DFT results

- BaFeON (P31): r²SCAN+rVV10 maximum on-site magnetic moment 3.12 μB, magnetisation μ0M 0.00 T, energy of the lowest non-ferromagnetic order relative to the ferromagnetic state -732 meV per magnetic atom
- tetragonal KFeTe2 (I-4m2): r2SCAN meta-GGA maximum on-site magnetic moment 3.43 μB, magnetisation μ0M 0.00 T
- AgF3 (R-3c): HSE06 hybrid DFT maximum on-site magnetic moment 0.90 μB, magnetisation μ0M 0.00 T
- tetragonal Ti4ReAl3 (I4/mmm): r2SCAN meta-GGA maximum on-site magnetic moment 0.34 μB, magnetisation μ0M 0.16 T, modulus of the electron spin polarization P(EF) 50 %, energy of the lowest non-ferromagnetic order relative to the ferromagnetic state 4 meV per magnetic atom
- monoclinic Rb2CoS3 (C2/m): r2SCAN meta-GGA maximum on-site magnetic moment 2.39 μB, magnetisation μ0M 0.00 T, energy of the lowest non-ferromagnetic order relative to the ferromagnetic state -80 meV per magnetic atom
- hexagonal GdAl2 (P6_3/mmc): r2SCAN meta-GGA (remark: the magnetic order is undecided) maximum on-site magnetic moment 7.33 μB, magnetisation μ0M 0.00 T, modulus of the electron spin polarization P(EF) 0.0 %, energy of the lowest non-ferromagnetic order relative to the ferromagnetic state -1 meV per magnetic atom [experiment: GdAl2 (phase not stated): saturation moment per atom 2.37 μB (4.2 K)]
- tetragonal YMn8Ga4 (I-4m2): r2SCAN meta-GGA (remark: the magnetic order is undecided) maximum on-site magnetic moment 3.60 μB, magnetisation μ0M 0.00 T, modulus of the electron spin polarization P(EF) 0.0 %, energy of the lowest non-ferromagnetic order relative to the ferromagnetic state -164 meV per magnetic atom
- cubic Mn3CoC (Pm-3m): r2SCAN meta-GGA maximum on-site magnetic moment 2.85 μB, magnetisation μ0M 2.19 T, modulus of the electron spin polarization P(EF) 30 %, energy of the lowest non-ferromagnetic order relative to the ferromagnetic state 13 meV per magnetic atom
- tetragonal U2Fe2Sn (P4/mbm): r2SCAN meta-GGA maximum on-site magnetic moment 2.03 μB, magnetisation μ0M 0.17 T, modulus of the electron spin polarization P(EF) 42 %
- cubic RbNi2F6 (Fd-3m): r²SCAN+U maximum on-site magnetic moment 1.44 μB, magnetisation μ0M 0.27 T, modulus of the electron spin polarization P(EF) 100 %, energy of the lowest non-ferromagnetic order relative to the ferromagnetic state 21.4 meV per magnetic atom
- monoclinic gadolinium diiodide (P2/c): r²SCAN+rVV10 maximum on-site magnetic moment 7.29 μB, magnetisation μ0M 0.00 T, modulus of the electron spin polarization P(EF) 0.0 %, energy of the lowest non-ferromagnetic order relative to the ferromagnetic state -6 meV per magnetic atom [experiment: GdI2 (P63/mmc): saturation moment per atom 2.44 μB (bulk)]
- Cr3NF5 (P1): r²SCAN+U (remark: the magnetic order is undecided) maximum on-site magnetic moment 2.90 μB, magnetisation μ0M 0.00 T, energy of the lowest non-ferromagnetic order relative to the ferromagnetic state 0.0 meV per magnetic atom
- monoclinic LiTiO2 (C2): r2SCAN meta-GGA maximum on-site magnetic moment 0.43 μB, magnetisation μ0M 0.00 T, modulus of the electron spin polarization P(EF) 0.0 %, energy of the lowest non-ferromagnetic order relative to the ferromagnetic state -14.7 meV per magnetic atom
- Cs2CuO2 (Ibam): r2SCAN meta-GGA maximum on-site magnetic moment 0.58 μB, magnetisation μ0M 0.00 T, energy of the lowest non-ferromagnetic order relative to the ferromagnetic state -10 meV per magnetic atom
- monoclinic Cs2CoO3 (C2/m): r²SCAN+U maximum on-site magnetic moment 2.84 μB, magnetisation μ0M 0.00 T, energy of the lowest non-ferromagnetic order relative to the ferromagnetic state -299 meV per magnetic atom
- FeNbI4F2 (C2/m): r2SCAN meta-GGA maximum on-site magnetic moment 3.39 μB, magnetisation μ0M 0.00 T, energy of the lowest non-ferromagnetic order relative to the ferromagnetic state -9 meV per magnetic atom
- Gd2Pd2Pt5 (C2/m): r2SCAN meta-GGA maximum on-site magnetic moment 7.06 μB, magnetisation μ0M 1.02 T, modulus of the electron spin polarization P(EF) 4 %, energy of the lowest non-ferromagnetic order relative to the ferromagnetic state 2 meV per magnetic atom
- monoclinic Ni2V5S10 (C2/m): r2SCAN meta-GGA maximum on-site magnetic moment 1.54 μB, magnetisation μ0M 0.21 T, modulus of the electron spin polarization P(EF) 100 %
- tetragonal Sc2HfFe6 (I4_1/amd): r2SCAN meta-GGA maximum on-site magnetic moment 2.48 μB, magnetisation μ0M 0.92 T, modulus of the electron spin polarization P(EF) 32 %, energy of the lowest non-ferromagnetic order relative to the ferromagnetic state 95 meV per magnetic atom
- tetragonal EuGeSi (I4_1md): r2SCAN meta-GGA maximum on-site magnetic moment 6.78 μB, magnetisation μ0M 0.00 T, modulus of the electron spin polarization P(EF) 0.0 %, energy of the lowest non-ferromagnetic order relative to the ferromagnetic state -11.8 meV per magnetic atom
- trigonal KTlMnO4 (P-3m1): r2SCAN meta-GGA maximum on-site magnetic moment 0.81 μB, magnetisation μ0M 0.10 T, modulus of the electron spin polarization P(EF) 100 %, energy of the lowest non-ferromagnetic order relative to the ferromagnetic state 4 meV per magnetic atom
- tetragonal CdNi2O4 (I4_1/amd): r²SCAN+U+rVV10 maximum on-site magnetic moment 1.02 μB, magnetisation μ0M 0.31 T, energy of the lowest non-ferromagnetic order relative to the ferromagnetic state 2 meV per magnetic atom
- cubic Mn2VO4 (Fd-3m): r2SCAN meta-GGA (remark: the magnetic order is undecided) maximum on-site magnetic moment 4.08 μB, magnetisation μ0M 0.90 T, modulus of the electron spin polarization P(EF) 100 %, energy of the lowest non-ferromagnetic order relative to the ferromagnetic state -17 meV per magnetic atom
- monoclinic lithium iron silicate (P2_1/m): r²SCAN+U maximum on-site magnetic moment 3.45 μB, magnetisation μ0M 0.00 T, energy of the lowest non-ferromagnetic order relative to the ferromagnetic state -3.7 meV per magnetic atom
- orthorhombic CmIrAl (Pnma): r2SCAN meta-GGA maximum on-site magnetic moment 6.78 μB, magnetisation μ0M 0.00 T, modulus of the electron spin polarization P(EF) 0.0 %, energy of the lowest non-ferromagnetic order relative to the ferromagnetic state -10 meV per magnetic atom
- rhombohedral Sr2FeRhO6 (R-3m): r2SCAN meta-GGA maximum on-site magnetic moment 3.71 μB, magnetisation μ0M 0.47 T, modulus of the electron spin polarization P(EF) 100 %, energy of the lowest non-ferromagnetic order relative to the ferromagnetic state 15 meV per magnetic atom
- tetragonal Ti5AlSn2 (I4/mcm): r2SCAN meta-GGA (remark: the magnetic order is undecided) maximum on-site magnetic moment 0.59 μB, magnetisation μ0M 0.00 T, modulus of the electron spin polarization P(EF) 0.0 %
- rhombohedral FeVO3 (R-3): r²SCAN+rVV10 maximum on-site magnetic moment 3.68 μB, magnetisation μ0M 0.71 T, modulus of the electron spin polarization P(EF) 100 %, energy of the lowest non-ferromagnetic order relative to the ferromagnetic state -220 meV per magnetic atom [experiment: FeVO3 (phase not stated): saturation moment per atom 0.03 μB (4.2 K, at 11 kG, weak net moment, vibrating coil magnetometer)]
- tetragonal NaMn2SbTe (I4_1md): r²SCAN+rVV10 maximum on-site magnetic moment 4.15 μB, magnetisation μ0M 0.00 T, energy of the lowest non-ferromagnetic order relative to the ferromagnetic state -357 meV per magnetic atom
- cubic Nb3Co2Ga (Fd-3m): r2SCAN meta-GGA maximum on-site magnetic moment 1.41 μB, magnetisation μ0M 0.38 T, modulus of the electron spin polarization P(EF) 33 %, energy of the lowest non-ferromagnetic order relative to the ferromagnetic state 5 meV per magnetic atom
- tetragonal Rb4NaCr3F12 (I4_1md): r²SCAN+U maximum on-site magnetic moment 3.09 μB, magnetisation μ0M 0.00 T, energy of the lowest non-ferromagnetic order relative to the ferromagnetic state -2 meV per magnetic atom
- tetragonal protactinium tetrachloride (I4_1/amd): r²SCAN+rVV10 maximum on-site magnetic moment 0.92 μB, magnetisation μ0M 0.00 T, energy of the lowest non-ferromagnetic order relative to the ferromagnetic state -3 meV per magnetic atom